DFT results

r²SCAN+rVV10 gives amorphous Si67Ca33 oxynitride with 18% N (remark: a learned potential made the glass) a Cahill-Pohl minimum thermal conductivity at 300 K of 1.1 W/(m K), a Cahill-Pohl minimum thermal conductivity at high temperature of 1.3 W/(m K), a longitudinal speed of sound of 6.38 km/s and a transverse speed of sound of 3.63 km/s.

r²SCAN+rVV10 gives AlSiBOx glass (Al:Si:B = 61:25:14) (remark: a learned potential made the glass) a Cahill-Pohl minimum thermal conductivity at 300 K of 1.3 W/(m K), a Cahill-Pohl minimum thermal conductivity at high temperature of 1.6 W/(m K), a longitudinal speed of sound of 6.86 km/s and a transverse speed of sound of 3.93 km/s.

r²SCAN+rVV10 predicts that HfAlTiOx glass (Hf:Al:Ti = 59:30:11) (remark: a learned potential made the glass) has a Cahill-Pohl minimum thermal conductivity at 300 K of 1.0 W/(m K), a Cahill-Pohl minimum thermal conductivity at high temperature of 1.1 W/(m K), a longitudinal speed of sound of 5.22 km/s and a transverse speed of sound of 2.75 km/s.

r²SCAN+rVV10 gives amorphous Si90Mg10 oxide (remark: a learned potential made the glass) a Cahill-Pohl minimum thermal conductivity at 300 K of 1.1 W/(m K), a Cahill-Pohl minimum thermal conductivity at high temperature of 1.3 W/(m K), a longitudinal speed of sound of 6.04 km/s and a transverse speed of sound of 3.64 km/s.